RbHgBrCl2 in Cmcm, No. 63 by r²SCAN+rVV10 -> electron mass parallel to the b-axis 0.41 m₀, electron effective mass along the a axis 0.51 m₀, conduction-band effective mass along c 0.59 m₀
Tl2TiI2Br4 in I4/mmm, No. 139 by r²SCAN+rVV10 -> electron effective mass in the ab plane 3.1 m₀, conduction-band effective mass along c 1.2 m₀
Na6AtBr5 in C2/m, No. 12 by r²SCAN+rVV10 -> effective electron mass at 8° to the ab-plane normal 0.30 m₀, effective electron mass m*_e (⊥ to that direction) 0.31 m₀
WO3 in R-3c, No. 167 by r2SCAN meta-GGA -> electron effective mass in the ab plane 0.32 m₀, conduction-band effective mass along c 0.29 m₀ [measured: WO3 (P21/c): electron mass 0.9 m_e (298 K, approximate value)]